Relaxed structures from a DFT study of a Si vacancy near the interface of pseudomorphic Ge on Si(001)

They can include metastable forms and reference structures, such as a clean host or a free molecule. Learned potentials proposed many of the starting structures, and made any amorphous part.

A periodic cell (Ge120Si119), relaxed in HSE06:
239
Lattice="12.174 0 0 0 12.174 0 0 0 33.8162" pbc="T T T"
Ge 7.917 0.613 0.676
Ge 11.565 1.829 0.681
Ge 3.045 3.045 0.686
Ge 6.697 4.261 0.678
Ge 10.345 5.479 0.678
Ge 1.824 6.696 0.686
Ge 5.478 7.912 0.681
Ge 9.126 9.127 0.676
Ge 0.606 10.349 0.686
Ge 4.263 11.565 0.686
Ge 8.521 10.957 2.146
Ge 12.172 0.002 2.154
Ge 3.653 1.218 2.156
Ge 7.304 2.436 2.151
Ge 10.954 3.654 2.152
Ge 2.434 4.87 2.156
Ge 6.088 6.087 2.152
Ge 9.738 7.305 2.151
Ge 1.215 8.523 2.156
Ge 4.87 9.738 2.154
Ge 1.825 0.609 3.619
Ge 5.48 1.827 3.619
Ge 9.129 3.043 3.619
Ge 0.606 4.261 3.619
Ge 4.262 5.479 3.619
Ge 7.913 6.697 3.619
Ge 11.563 7.913 3.619
Ge 3.043 9.131 3.619
Ge 6.697 10.35 3.617
Ge 10.345 11.564 3.617
Ge 6.087 0 5.088
Ge 9.736 1.216 5.087
Ge 1.215 2.435 5.087
Ge 4.87 3.653 5.087
Ge 8.521 4.87 5.087
Ge 12.172 6.087 5.087
Ge 3.653 7.305 5.087
Ge 7.306 8.524 5.087
Ge 10.954 9.74 5.088
Ge 2.434 10.957 5.088
Ge 7.912 0.607 6.558
Ge 11.562 1.827 6.554
Ge 3.043 3.043 6.552
Ge 6.696 4.261 6.555
Ge 10.346 5.479 6.555
Ge 1.825 6.696 6.553
Ge 5.48 7.913 6.554
Ge 9.131 9.133 6.559
Ge 0.607 10.349 6.554
Ge 4.261 11.565 6.554
Ge 12.171 0.001 8.023
Ge 3.653 1.218 8.021
Ge 7.304 2.435 8.025
Ge 10.953 3.653 8.023
Ge 2.434 4.87 8.02
Ge 6.089 6.087 8.023
Ge 9.738 7.305 8.025
Ge 1.215 8.522 8.021
Ge 4.871 9.739 8.023
Ge 8.521 10.957 8.032
Ge 1.825 0.61 9.486
Ge 5.478 1.824 9.491
Ge 9.129 3.045 9.495
Ge 0.607 4.264 9.486
Ge 4.261 5.476 9.487
Ge 7.914 6.695 9.495
Ge 11.563 7.916 9.491
Ge 3.043 9.129 9.487
Ge 6.694 10.341 9.498
Ge 10.348 11.573 9.498
Ge 9.742 1.227 10.972
Ge 1.216 2.438 10.953
Ge 4.868 3.651 10.958
Ge 8.521 4.87 10.966
Ge 0 6.088 10.958
Ge 3.652 7.301 10.953
Ge 7.299 8.513 10.971
Ge 10.952 9.742 10.96
Ge 2.434 10.957 10.951
Ge 6.09 12.172 10.96
Ge 7.914 0.606 12.432
Ge 11.574 1.843 12.436
Ge 3.039 3.044 12.422
Ge 6.69 4.259 12.43
Ge 10.352 5.48 12.43
Ge 1.829 6.695 12.422
Ge 5.468 7.897 12.436
Ge 9.128 9.133 12.432
Ge 0.609 10.351 12.419
Ge 4.259 11.563 12.419
Ge 0.003 0.003 13.888
Ge 3.645 1.216 13.883
Ge 7.302 2.434 13.896
Ge 10.977 3.673 13.915
Ge 2.434 4.87 13.896
Ge 6.064 6.066 13.915
Ge 9.74 7.305 13.896
Ge 1.222 8.524 13.883
Ge 4.864 9.736 13.887
Ge 8.521 10.957 13.906
Ge 9.139 3.043 15.348
Ge 7.903 6.696 15.348
Ge 1.826 0.606 15.356
Ge 5.462 1.827 15.352
Ge 0.631 4.293 15.398
Ge 4.237 5.445 15.398
Ge 11.579 7.912 15.352
Ge 3.041 9.133 15.356
Ge 6.68 10.352 15.36
Ge 10.362 11.561 15.359
Ge 6.048 0.005 16.826
Ge 9.741 1.215 16.817
Ge 1.217 2.429 16.833
Ge 8.521 4.87 16.807
Ge 3.65 7.31 16.833
Ge 7.301 8.524 16.816
Ge 10.992 9.734 16.825
Ge 2.434 10.956 16.832
Ge 4.826 3.596 16.88
Ge 0.041 6.142 16.879
Si 7.893 0.615 18.192
Si 11.565 1.829 18.232
Si 6.691 4.248 18.211
Si 10.351 5.49 18.211
Si 5.477 7.909 18.231
Si 9.148 9.124 18.192
Si 2.997 2.951 18.328
Si 1.871 6.786 18.326
Si 0.63 10.354 18.267
Si 4.237 11.558 18.267
Si 8.52 10.956 19.506
Si 12.154 0.001 19.601
Si 7.268 2.418 19.561
Si 10.936 3.658 19.56
Si 2.434 4.869 19.584
Si 6.106 6.081 19.56
Si 9.774 7.321 19.561
Si 4.887 9.737 19.601
Si 3.522 1.066 19.762
Si 1.345 8.67 19.759
Si 5.439 1.788 20.927
Si 9.102 3.04 20.907
Si 0.591 4.259 20.912
Si 4.277 5.48 20.912
Si 7.94 6.699 20.907
Si 11.603 7.95 20.926
Si 6.746 10.338 20.877
Si 10.294 11.575 20.877
Si 1.64 0.357 21.234
Si 3.224 9.378 21.23
Si 10.963 9.793 22.238
Si 6.08 12.121 22.239
Si 9.706 1.217 22.255
Si 1.159 2.418 22.276
Si 4.856 3.639 22.266
Si 8.521 4.87 22.262
Si 0.012 6.101 22.266
Si 3.709 7.322 22.274
Si 7.336 8.523 22.255
Si 0.711 10.654 23.298
Si 4.159 11.266 23.303
Si 7.889 0.588 23.612
Si 11.502 1.881 23.635
Si 3.015 3.01 23.593
Si 6.696 4.237 23.608
Si 10.347 5.503 23.608
Si 1.853 6.731 23.592
Si 5.54 7.861 23.634
Si 9.154 9.153 23.612
Si 3.594 1.037 24.767
Si 1.277 8.706 24.763
Si 12.156 0.034 24.916
Si 2.434 4.871 24.947
Si 4.888 9.709 24.916
Si 7.286 2.409 24.956
Si 10.921 3.694 24.983
Si 6.122 6.048 24.982
Si 9.757 7.332 24.956
Si 8.522 10.957 24.964
Si 5.413 1.735 26.208
Si 11.631 8.007 26.206
Si 1.824 0.596 26.259
Si 9.104 3.046 26.323
Si 0.608 4.277 26.305
Si 4.261 5.464 26.305
Si 7.939 6.695 26.323
Si 3.046 9.145 26.259
Si 6.691 10.348 26.297
Si 10.352 11.567 26.296
Si 1.229 2.431 27.635
Si 4.845 3.592 27.607
Si 0.024 6.15 27.606
Si 3.639 7.31 27.634
Si 10.97 9.749 27.646
Si 2.434 10.957 27.639
Si 6.073 12.166 27.647
Si 9.745 1.219 27.657
Si 8.521 4.87 27.68
Si 7.298 8.522 27.657
Si 7.908 0.608 29.003
Si 11.579 1.826 29.004
Si 3.041 3.034 29.009
Si 6.671 4.233 28.989
Si 10.372 5.508 28.988
Si 1.828 6.707 29.009
Si 5.464 7.915 29.004
Si 9.136 9.133 29.003
Si 0.617 10.353 29.012
Si 4.252 11.562 29.012
Si 0.005 0.004 30.373
Si 3.651 1.214 30.375
Si 7.303 2.432 30.367
Si 10.976 3.669 30.35
Si 2.434 4.871 30.363
Si 6.067 6.072 30.35
Si 9.739 7.309 30.367
Si 1.218 8.527 30.375
Si 4.864 9.737 30.373
Si 8.521 10.957 30.364
Si 1.827 0.609 31.74
Si 5.479 1.824 31.733
Si 9.14 3.054 31.712
Si 0.614 4.263 31.732
Si 4.255 5.477 31.732
Si 7.903 6.687 31.712
Si 11.564 7.917 31.733
Si 3.042 9.132 31.739
Si 6.695 10.346 31.728
Si 10.348 11.569 31.728
Si 9.742 1.227 33.079
Si 1.219 2.438 33.092
Si 4.868 3.652 33.089
Si 8.521 4.87 33.079
Si 0 6.089 33.088
Si 3.65 7.303 33.092
Si 7.3 8.514 33.079
Si 10.954 9.743 33.089
Si 2.434 10.957 33.096
Si 6.088 12.172 33.089

A periodic cell (Ge120Si119, charge -1, net moment 1 μB), relaxed in HSE06:
239
Lattice="12.174 0 0 0 12.174 0 0 0 33.8162" pbc="T T T"
Ge 7.904 0.598 0.682
Ge 11.554 1.816 0.683
Ge 3.035 3.033 0.688
Ge 6.689 4.249 0.681
Ge 10.338 5.467 0.679
Ge 1.815 6.685 0.683
Ge 5.468 7.901 0.682
Ge 9.116 9.115 0.675
Ge 0.595 10.338 0.684
Ge 4.251 11.554 0.687
Ge 8.514 10.945 2.149
Ge 3.647 1.209 2.158
Ge 7.299 2.426 2.154
Ge 10.95 3.645 2.153
Ge 2.429 4.863 2.156
Ge 6.083 6.078 2.153
Ge 9.733 7.296 2.151
Ge 1.211 8.514 2.154
Ge 4.864 9.73 2.155
Ge 12.167 12.167 2.155
Ge 1.819 0.606 3.62
Ge 5.474 1.824 3.621
Ge 9.125 3.04 3.619
Ge 0.602 4.258 3.619
Ge 4.257 5.476 3.619
Ge 7.909 6.693 3.62
Ge 11.558 7.91 3.618
Ge 3.037 9.127 3.62
Ge 6.69 10.345 3.619
Ge 10.34 11.56 3.618
Ge 6.087 0 5.089
Ge 9.736 1.216 5.087
Ge 1.215 2.434 5.088
Ge 4.869 3.653 5.089
Ge 8.521 4.869 5.088
Ge 12.171 6.087 5.087
Ge 3.652 7.304 5.088
Ge 7.305 8.523 5.089
Ge 10.955 9.739 5.087
Ge 2.433 10.957 5.088
Ge 7.912 0.614 6.558
Ge 11.562 1.831 6.555
Ge 3.042 3.048 6.555
Ge 6.695 4.266 6.556
Ge 10.346 5.483 6.555
Ge 1.824 6.7 6.553
Ge 5.478 7.918 6.555
Ge 9.13 9.138 6.558
Ge 0.606 10.353 6.554
Ge 4.26 11.57 6.555
Ge 0.003 0.009 8.024
Ge 3.657 1.225 8.024
Ge 7.308 2.443 8.027
Ge 10.957 3.66 8.025
Ge 2.436 4.877 8.021
Ge 6.091 6.094 8.024
Ge 9.742 7.312 8.024
Ge 1.22 8.529 8.021
Ge 4.875 9.747 8.023
Ge 8.528 10.967 8.029
Ge 1.829 0.623 9.49
Ge 5.482 1.837 9.494
Ge 9.133 3.057 9.496
Ge 0.61 4.275 9.49
Ge 4.263 5.489 9.487
Ge 7.917 6.708 9.493
Ge 11.567 7.928 9.49
Ge 3.046 9.143 9.487
Ge 6.7 10.358 9.493
Ge 10.354 11.585 9.499
Ge 6.099 0.013 10.961
Ge 9.753 1.242 10.972
Ge 1.224 2.453 10.959
Ge 4.873 3.668 10.959
Ge 8.528 4.886 10.965
Ge 0.005 6.105 10.959
Ge 3.659 7.318 10.952
Ge 7.313 8.534 10.964
Ge 10.963 9.755 10.96
Ge 2.443 10.971 10.954
Ge 7.925 0.624 12.432
Ge 11.581 1.862 12.443
Ge 3.048 3.064 12.428
Ge 6.696 4.282 12.428
Ge 10.356 5.502 12.431
Ge 1.835 6.716 12.421
Ge 5.481 7.929 12.424
Ge 9.14 9.15 12.431
Ge 0.618 10.37 12.422
Ge 4.268 11.583 12.422
Ge 0.016 0.023 13.892
Ge 3.66 1.237 13.889
Ge 7.314 2.457 13.89
Ge 10.986 3.7 13.917
Ge 2.443 4.896 13.896
Ge 6.084 6.107 13.899
Ge 9.752 7.329 13.903
Ge 1.235 8.545 13.887
Ge 4.877 9.758 13.889
Ge 8.539 10.975 13.904
Ge 9.145 3.069 15.347
Ge 1.838 0.633 15.36
Ge 5.484 1.849 15.352
Ge 0.638 4.327 15.399
Ge 4.258 5.502 15.373
Ge 7.913 6.725 15.353
Ge 11.592 7.939 15.359
Ge 3.053 9.162 15.36
Ge 6.699 10.373 15.356
Ge 10.374 11.582 15.365
Ge 6.079 0.023 16.824
Ge 9.756 1.244 16.814
Ge 1.228 2.464 16.826
Ge 4.862 3.662 16.833
Ge 8.537 4.898 16.81
Ge 3.659 7.343 16.84
Ge 7.309 8.551 16.828
Ge 11.011 9.76 16.837
Ge 2.45 10.984 16.838
Ge 0.059 6.176 16.892
Si 7.922 0.628 18.202
Si 11.578 1.847 18.229
Si 6.705 4.279 18.21
Si 10.365 5.514 18.217
Si 5.479 7.948 18.245
Si 9.163 9.146 18.201
Si 3.04 3.044 18.256
Si 1.881 6.84 18.349
Si 0.646 10.395 18.28
Si 4.263 11.599 18.256
Si 8.57 10.976 19.533
Si 0.045 0.055 19.613
Si 3.567 1.194 19.649
Si 7.293 2.443 19.558
Si 10.955 3.678 19.556
Si 2.441 4.907 19.576
Si 6.106 6.106 19.565
Si 9.785 7.34 19.571
Si 4.883 9.777 19.62
Si 1.357 8.724 19.794
Si 5.457 1.813 20.901
Si 9.125 3.047 20.905
Si 0.603 4.281 20.913
Si 4.274 5.504 20.921
Si 7.945 6.709 20.913
Si 11.607 7.974 20.945
Si 6.767 10.354 20.877
Si 10.367 11.579 20.902
Si 1.818 0.444 21.11
Si 3.227 9.455 21.296
Si 1.182 2.414 22.219
Si 6.044 12.122 22.226
Si 9.71 1.21 22.254
Si 4.854 3.645 22.259
Si 8.523 4.869 22.262
Si 0.009 6.109 22.266
Si 3.684 7.343 22.286
Si 7.319 8.524 22.264
Si 10.979 9.784 22.296
Si 4.075 11.22 23.219
Si 0.734 10.463 23.451
Si 7.872 0.572 23.595
Si 11.542 1.824 23.607
Si 3.009 2.991 23.577
Si 6.693 4.228 23.605
Si 10.351 5.48 23.611
Si 1.842 6.704 23.616
Si 5.522 7.849 23.64
Si 9.141 9.132 23.614
Si 3.562 0.995 24.728
Si 7.273 2.388 24.948
Si 2.426 4.835 24.945
Si 1.208 8.593 24.88
Si 4.84 9.703 24.892
Si 12.145 12.135 24.917
Si 10.932 3.641 24.96
Si 6.106 6.031 24.983
Si 9.739 7.302 24.965
Si 8.498 10.94 24.962
Si 5.386 1.703 26.181
Si 1.805 0.563 26.25
Si 9.101 3.017 26.308
Si 0.596 4.243 26.306
Si 4.247 5.439 26.306
Si 7.92 6.671 26.325
Si 11.585 7.924 26.279
Si 3.029 9.105 26.276
Si 6.654 10.329 26.279
Si 10.331 11.55 26.299
Si 1.218 2.397 27.631
Si 4.83 3.559 27.595
Si 12.167 6.083 27.647
Si 3.634 7.281 27.647
Si 7.276 8.507 27.649
Si 2.421 10.931 27.638
Si 6.053 12.147 27.637
Si 9.724 1.196 27.661
Si 8.511 4.839 27.673
Si 10.944 9.725 27.654
Si 7.885 0.589 29.002
Si 11.563 1.801 29.003
Si 3.028 3.01 29.005
Si 6.657 4.204 28.98
Si 10.344 5.46 29.015
Si 1.814 6.677 29.015
Si 5.456 7.889 29.01
Si 9.111 9.114 29.005
Si 0.599 10.33 29.01
Si 4.238 11.541 29.009
Si 6.061 6.045 30.348
Si 3.638 1.193 30.374
Si 7.287 2.41 30.37
Si 10.958 3.631 30.367
Si 2.426 4.845 30.366
Si 9.722 7.287 30.368
Si 1.205 8.505 30.373
Si 4.853 9.718 30.372
Si 8.502 10.94 30.366
Si 12.165 12.155 30.373
Si 1.814 0.592 31.738
Si 5.464 1.807 31.736
Si 9.122 3.026 31.723
Si 0.603 4.242 31.734
Si 4.247 5.457 31.731
Si 7.891 6.666 31.716
Si 11.549 7.899 31.731
Si 3.029 9.114 31.737
Si 6.68 10.329 31.732
Si 10.332 11.551 31.728
Si 9.729 1.204 33.087
Si 1.21 2.421 33.095
Si 4.86 3.636 33.092
Si 8.513 4.852 33.083
Si 12.165 6.073 33.087
Si 3.642 7.287 33.089
Si 7.289 8.498 33.08
Si 10.943 9.727 33.087
Si 2.424 10.942 33.095
Si 6.076 12.157 33.092

A periodic cell (Ge120Si119, charge -2), relaxed in HSE06:
239
Lattice="12.174 0 0 0 12.174 0 0 0 33.8162" pbc="T T T"
Ge 7.918 0.592 0.684
Ge 11.571 1.811 0.685
Ge 3.054 3.026 0.681
Ge 6.704 4.244 0.68
Ge 10.355 5.463 0.681
Ge 1.834 6.678 0.682
Ge 5.483 7.895 0.68
Ge 9.133 9.112 0.68
Ge 0.613 10.332 0.685
Ge 4.266 11.55 0.684
Ge 3.657 1.204 2.156
Ge 7.309 2.422 2.155
Ge 10.961 3.64 2.154
Ge 2.442 4.855 2.153
Ge 6.093 6.073 2.152
Ge 9.744 7.291 2.153
Ge 1.223 8.507 2.153
Ge 4.874 9.724 2.153
Ge 8.525 10.941 2.153
Ge 0.004 12.161 2.156
Ge 1.827 0.606 3.622
Ge 5.479 1.823 3.622
Ge 9.132 3.04 3.62
Ge 0.611 4.257 3.619
Ge 4.264 5.474 3.619
Ge 7.915 6.692 3.62
Ge 11.567 7.91 3.619
Ge 3.045 9.127 3.62
Ge 6.696 10.344 3.62
Ge 10.347 11.562 3.62
Ge 6.087 -0.001 5.089
Ge 9.739 1.217 5.089
Ge 1.216 2.435 5.089
Ge 4.869 3.652 5.09
Ge 8.522 4.869 5.088
Ge 0.001 6.086 5.087
Ge 3.654 7.303 5.087
Ge 7.307 8.522 5.089
Ge 10.958 9.74 5.089
Ge 2.436 10.956 5.089
Ge 7.91 0.618 6.558
Ge 11.561 1.836 6.558
Ge 3.037 3.054 6.557
Ge 6.693 4.269 6.556
Ge 10.345 5.487 6.556
Ge 1.824 6.705 6.554
Ge 5.476 7.922 6.554
Ge 9.13 9.142 6.557
Ge 0.606 10.359 6.558
Ge 4.258 11.576 6.557
Ge 12.171 0.014 8.028
Ge 3.646 1.232 8.026
Ge 7.299 2.446 8.027
Ge 10.95 3.665 8.028
Ge 2.425 4.883 8.027
Ge 6.083 6.098 8.023
Ge 9.737 7.317 8.024
Ge 1.215 8.533 8.023
Ge 4.867 9.75 8.023
Ge 8.522 10.972 8.028
Ge 1.819 0.635 9.498
Ge 5.468 1.851 9.494
Ge 9.121 3.064 9.496
Ge 0.596 4.287 9.499
Ge 4.252 5.5 9.489
Ge 7.906 6.717 9.49
Ge 11.56 7.934 9.491
Ge 3.038 9.153 9.491
Ge 6.691 10.368 9.49
Ge 10.344 11.591 9.499
Ge 6.077 0.023 10.955
Ge 9.738 1.248 10.971
Ge 1.21 2.467 10.968
Ge 4.857 3.68 10.964
Ge 8.509 4.895 10.963
Ge 12.157 6.115 10.971
Ge 3.644 7.327 10.957
Ge 7.297 8.544 10.959
Ge 10.953 9.762 10.961
Ge 2.428 10.981 10.96
Ge 7.9 0.637 12.421
Ge 11.559 1.876 12.445
Ge 3.032 3.085 12.44
Ge 6.678 4.303 12.431
Ge 10.322 5.516 12.44
Ge 1.817 6.731 12.428
Ge 5.466 7.947 12.425
Ge 9.123 9.155 12.425
Ge 0.601 10.383 12.429
Ge 4.252 11.597 12.427
Ge 12.169 0.04 13.897
Ge 3.641 1.251 13.894
Ge 7.292 2.471 13.881
Ge 10.958 3.713 13.921
Ge 2.427 4.919 13.911
Ge 6.065 6.131 13.907
Ge 9.702 7.339 13.917
Ge 1.21 8.557 13.896
Ge 4.852 9.77 13.896
Ge 8.509 10.983 13.883
Ge 9.11 3.087 15.35
Ge 10.332 11.599 15.343
Ge 1.82 0.647 15.367
Ge 5.471 1.869 15.351
Ge 0.608 4.346 15.399
Ge 4.24 5.552 15.389
Ge 7.862 6.761 15.399
Ge 11.553 7.94 15.351
Ge 3.026 9.177 15.371
Ge 6.684 10.378 15.351
Ge 6.076 0.033 16.805
Ge 9.729 1.257 16.806
Ge 1.216 2.489 16.825
Ge 4.858 3.7 16.816
Ge 8.501 4.911 16.824
Ge 10.94 9.767 16.8
Ge 2.42 10.998 16.849
Ge 0.029 6.19 16.896
Ge 3.624 7.377 16.883
Ge 7.214 8.583 16.894
Si 7.905 0.639 18.209
Si 11.558 1.853 18.209
Si 3.036 3.121 18.233
Si 6.667 4.323 18.236
Si 10.34 5.508 18.217
Si 9.116 9.155 18.207
Si 0.575 10.356 18.228
Si 4.271 11.61 18.233
Si 1.822 6.881 18.369
Si 5.362 8.067 18.367
Si 0.02 0.03 19.544
Si 3.619 1.262 19.549
Si 7.284 2.469 19.562
Si 10.958 3.673 19.558
Si 2.427 4.955 19.588
Si 6.029 6.16 19.591
Si 9.721 7.322 19.561
Si 8.528 10.98 19.557
Si 1.298 8.76 19.803
Si 4.657 9.894 19.801
Si 1.93 0.317 20.894
Si 5.452 1.862 20.911
Si 9.132 3.041 20.906
Si 0.638 4.191 20.917
Si 7.893 6.718 20.916
Si 11.566 7.901 20.892
Si 6.687 10.388 20.889
Si 10.377 11.544 20.899
Si 4.196 5.653 20.981
Si 2.736 10.056 21.594
Si 9.758 1.196 22.246
Si 1.281 2.265 22.183
Si 4.84 3.725 22.246
Si 6.086 0.013 22.268
Si 8.519 4.872 22.254
Si 0.026 6.054 22.251
Si 3.546 7.604 22.269
Si 7.274 8.544 22.263
Si 10.965 9.7 22.271
Si 0.813 10.199 23.371
Si 4.184 11.335 23.37
Si 7.931 0.591 23.6
Si 11.621 1.756 23.571
Si 3.05 2.962 23.575
Si 6.695 4.241 23.603
Si 10.368 5.446 23.597
Si 1.86 6.655 23.611
Si 5.457 7.882 23.617
Si 9.125 9.108 23.602
Si 3.658 1.044 24.808
Si 0.107 12.029 24.81
Si 7.313 2.405 24.949
Si 10.985 3.593 24.928
Si 2.442 4.797 24.932
Si 1.21 8.478 24.936
Si 4.899 9.726 24.941
Si 6.096 6.06 24.956
Si 9.747 7.274 24.954
Si 8.537 10.932 24.957
Si 1.852 0.539 26.238
Si 5.455 1.731 26.231
Si 10.428 11.507 26.232
Si 9.153 3.002 26.293
Si 0.621 4.214 26.3
Si 4.264 5.425 26.293
Si 7.925 6.658 26.311
Si 11.576 7.879 26.309
Si 3.057 9.09 26.276
Si 6.712 10.318 26.313
Si 9.786 1.158 27.616
Si 1.237 2.366 27.622
Si 4.871 3.574 27.615
Si 3.659 7.265 27.644
Si 2.45 10.913 27.64
Si 8.543 4.826 27.657
Si 0.009 6.045 27.656
Si 7.319 8.489 27.664
Si 10.97 9.707 27.655
Si 6.101 12.142 27.655
Si 7.946 0.572 28.99
Si 11.588 1.783 28.999
Si 3.052 2.994 28.995
Si 6.699 4.203 28.988
Si 10.362 5.441 29.021
Si 1.837 6.66 29.011
Si 5.484 7.874 29.009
Si 9.144 9.103 29.018
Si 0.625 10.316 29.009
Si 4.27 11.529 29.008
Si 3.663 1.181 30.37
Si 7.328 2.396 30.359
Si 10.975 3.611 30.367
Si 2.446 4.827 30.36
Si 6.095 6.039 30.355
Si 9.753 7.274 30.375
Si 1.228 8.49 30.371
Si 4.878 9.704 30.37
Si 8.531 10.929 30.372
Si 0.013 12.14 30.372
Si 1.835 0.582 31.735
Si 5.495 1.795 31.724
Si 9.144 3.015 31.73
Si 0.622 4.231 31.73
Si 4.27 5.445 31.725
Si 7.918 6.663 31.724
Si 11.576 7.888 31.736
Si 3.051 9.103 31.734
Si 6.702 10.322 31.731
Si 10.356 11.541 31.734
Si 9.747 1.194 33.092
Si 1.228 2.41 33.092
Si 4.883 3.624 33.084
Si 8.533 4.845 33.086
Si 0.011 6.061 33.088
Si 3.661 7.275 33.085
Si 7.31 8.494 33.084
Si 10.963 9.716 33.092
Si 2.442 10.932 33.092
Si 6.094 12.149 33.09
